DFT results

TiTa2FeCoGeC3 (P4mm)
functional: PBEsol
shear modulus G: 147 GPa
modulus of elasticity: 371 GPa

2H-BaMnO3 (P63/mmc)
functional: r2SCAN
energy by which the lowest altermagnetic ordering is favored over its best non-AM competitor: -1.6 meV per magnetic atom

Tl2HgCd3Te5 (thallium mercury cadmium telluride) (Cm)
functional: r2SCAN+rVV10
calculated direct gap E_g^dir: 1.06 eV

LaMoO3 (Pnma)
functional: r2SCAN+U
shear modulus G: 69 GPa
modulus of elasticity: 183 GPa